A neutral v_Hg center in CdHgTe₂ (space group #160) (28 atoms/cell) was studied in DFT-PBEsol, where its average outward breathing displacement of the defect's nearest neighbours equals -0.292 angstrom and its maximum atomic displacement in the host lattice equals 0.296 angstrom. A neutral v_Ir center in TiIrSi (space group #62) (24 atoms/cell) was studied in DFT-PBEsol, where its average outward breathing displacement of the defect's nearest neighbours equals -0.172 angstrom and its maximum atomic displacement in the host lattice equals 0.178 angstrom.